Computed values

Crystal  Symmetry  Case  Functional  Remark  Lowest eigenvalue of the saddle-point elastic dipole tensor relative to the orientation-averaged ground state (positive for lattice expansion) [eV]  Intermediate principal value of the saddle-point elastic dipole tensor relative to the orientation-averaged ground state (positive = expansive) [eV]  Highest principal value of the activation elastic dipole tensor (saddle point minus orientation-averaged ground state, positive for expansion) [eV]
4H-SiC  P63mc  Bi migration by the vacancy mechanism, path: the lowest for long-range travel within one plane, on Si's site, paired with a vacancy of Si, charge +1  DFT-PBEsol  a rival form or path lies close; the supercell may bias an open shell's anisotropy; not checked against measurements  3.9  8.7  32.5
diamond cubic Si  Fd-3m  As migration by the interstitial mechanism, path: the lowest for long-range travel, charge -1  DD-r2SCAN  the same calculation in r2SCAN missed its lab check  -7.0  -3.6  13.0
θ-Al2O3  C2/m  Mg migration by the vacancy mechanism, path: the lowest for long-range travel along one line, on Al's site, paired with a vacancy of Al, charge -4  DFT-HSE06  a rival form or path lies close; the pair may not be bound; not checked against measurements  1.5  7.8  25.5
monoclinic Ga2O3  -  migration of the Ag interstitial, path: the lowest for long-range travel along one line, charge +1  DFT-PBEsol  not checked against measurements  -1.6  0.0  0.6
rutile GeO2  -  migration of the Na interstitial, path: the lowest for long-range travel along one line, charge +1  DFT-PBEsol  not checked against measurements  -0.9  1.5  1.5
Au  Fm-3m  Pt migration by the vacancy mechanism, path: the lowest for long-range travel, on Au's site, paired with a vacancy of Au  DFT-PBEsol  a rival form or path lies close; this method missed its lab check  0.4  1.6  7.6
bixbyite In2O3  Ia-3  Pt migration by the interstitial mechanism, path: the lowest for long-range travel, charge +2  DFT-r2SCAN  depends on the cell's size; not checked against measurements  -1.7  11.0  14.4
polar orthorhombic HfO2  Pca2_1, orthorhombic  migration of the S interstitial, path: the lowest for long-range travel along one line, charge -2  DFT-r2SCAN  a rival form or path lies close; not checked against measurements  -10.9  0.5  7.0
Al  Fm-3m, cubic  Al-vacancy-assisted migration of Al-site Cu, path: the lowest for long-range travel  DFT-r2SCAN  a rival form or path lies close; the same calculation in PBEsol missed its lab check  -0.2  3.2  4.8
CuAu-type InGaAs2  -  migration of the B interstitial, an ordered alloy, path: the lowest for long-range travel within one plane, charge +1  DFT-PBEsol  not checked against measurements  -5.3  -0.7  6.3
W  Im-3m  In migration by the vacancy mechanism, path: the lowest for long-range travel, on W's site, paired with a vacancy of W  RPBE  the same calculation in PBEsol missed its lab check  -3.0  1.8  6.4